DFT results

optB86b-vdW on r2SCAN geometries gives vacancy-mediated silver diffusion in Ta2N (ditantalum nitride) [P-31m, trigonal] (substitutional on the Ta site, paired with a Ta vacancy, chemical potentials limited by the elemental phases or spontaneous vacancy formation, competing compounds neglected) (remark: the same calculation in r2SCAN missed its lab check; diffusion in real samples may be far faster) a Q with thermal equilibrium vacancies (Ta-rich limit) of 6.19 eV and a Q with thermal equilibrium vacancies (N-rich limit) of 4.64 eV. r2SCAN meta-GGA predicts that vacancy-mediated iron diffusion in RuAl (ruthenium aluminide) [Pm-3m, cubic] (substitutional on the Ru site, paired with a Ru vacancy, chemical potentials limited by the elemental phases or spontaneous vacancy formation, competing compounds neglected) (remark: this method missed its lab check; an upper bound; diffusion in real samples may be far faster) has a Q with thermal equilibrium vacancies (Ru-rich limit) of 3.99 eV and a Q with thermal equilibrium vacancies (Al-rich limit) of 2.57 eV. r2SCAN meta-GGA predicts that Li migration by the vacancy mechanism in CuAl2 [I4/mcm] (on Al's site, paired with a vacancy of Al, rich limits set by the pure elements or spontaneous vacancies, ignoring other compounds) (remark: this method missed its lab check; an upper bound; diffusion in real samples may be far faster) has a Q with thermal equilibrium vacancies (Cu-rich limit) of 1.60 eV and a Q with thermal equilibrium vacancies (Al-rich limit) of 1.84 eV. RPBE on r2SCAN geometries gives vacancy-mediated gallium diffusion in NiAl (nickel monoaluminide) [Pm-3m, cubic] (substitutional on the Ni site, paired with a Ni vacancy, chemical potentials limited by the elemental phases or spontaneous vacancy formation, competing compounds neglected) (remark: the same calculation in r2SCAN missed its lab check; an upper bound; diffusion in real samples may be far faster) a Q with thermal equilibrium vacancies (Ni-rich limit) of 3.43 eV and a Q with thermal equilibrium vacancies (Al-rich limit) of 2.39 eV. r2SCAN meta-GGA predicts that Ni migration by the vacancy mechanism in TaC [Fm-3m] (on Ta's site, paired with a vacancy of Ta, rich limits set by the pure elements or spontaneous vacancies, ignoring other compounds) (remark: this method missed its lab check; a lower path may be missing; diffusion in real samples may be far faster) has a Q with thermal equilibrium vacancies (Ta-rich limit) of 6.50 eV and a Q with thermal equilibrium vacancies (C-rich limit) of 5.87 eV. RPBE on r2SCAN geometries predicts that vacancy-mediated iridium diffusion in Al3Sc (scandium trialuminide) [Pm-3m, cubic] (substitutional on the Al site, paired with an Al vacancy, chemical potentials limited by the elemental phases or spontaneous vacancy formation, competing compounds neglected) (remark: the same calculation in r2SCAN missed its lab check; diffusion in real samples may be far faster) has a Q with thermal equilibrium vacancies (Al-rich limit) of 3.11 eV and a Q with thermal equilibrium vacancies (Sc-rich limit) of 2.53 eV. r2SCAN meta-GGA gives vacancy-mediated molybdenum diffusion in TiSi2 (titanium disilicide) [Fddd, orthorhombic] (Ti-site species + V_Ti pair, cell setting a < b < c, chemical-potential range cut off by elemental precipitation or spontaneous vacancies, stability against other compounds not imposed) (remark: this method missed its lab check; diffusion in real samples may be far faster) a Q with thermal equilibrium vacancies (Ti-rich limit) of 9.28 eV and a Q with thermal equilibrium vacancies (Si-rich limit) of 7.69 eV. optB86b-vdW on r2SCAN geometries gives vacancy-mediated silver diffusion in HfN (hafnium nitride) [Fm-3m, cubic] (substitutional on the Hf site, paired with a Hf vacancy, chemical potentials limited by the elemental phases or spontaneous vacancy formation, competing compounds neglected) (remark: the same calculation in r2SCAN missed its lab check; diffusion in real samples may be far faster) a Q with thermal equilibrium vacancies (Hf-rich limit) of 5.27 eV and a Q with thermal equilibrium vacancies (N-rich limit) of 3.61 eV. PBEsol on r2SCAN geometries predicts that vacancy-mediated silicon diffusion in Rh (rhodium metal) [Fm-3m, cubic] (on the Rh sublattice, in a pair with one Rh vacancy) (remark: the same calculation in r2SCAN missed its lab check on differences between solutes) has a Q with thermal equilibrium vacancies of 3.35 eV and an activation energy of diffusion at a fixed vacancy concentration of 1.18 eV.